Simulation summary

With DFT-LDA, we obtain for HfMoCN (R3m) a density of states within about 0.2 eV of the Fermi level of 0.391 states/eV per atom and a mean Fermi velocity of 5.194 10⁵ m/s. With GGA-PBEsol, we obtain for EuMnCoAs2 (I-4m2) (-2.4% uniaxial strain along [110]) (remark: doubtful) a density of states within about 0.2 eV of the Fermi level of 0.907 states/eV per atom and a spin polarisation near the Fermi level of 30.00 %.